First-principles data

Within PBEsol, Sn diffusion along the Σ3(111)[1-10] symmetric tilt GB in bcc Mo (remark: the same calculation in r2SCAN missed its lab check) is found to have a segregation energy from the energetically most favorable site in bulk molybdenum (negative if exothermic) of -0.99 eV.